DFT results

Q: What does PBEsol give for NaPbIrH6 (space group P3m1, #156)?
A: The formation energy is -0.15 eV/atom.

Task: estimate the LDA result for V6CN5 (space group P-3m1, #164).
Answer: volume 8.4 Å³/atom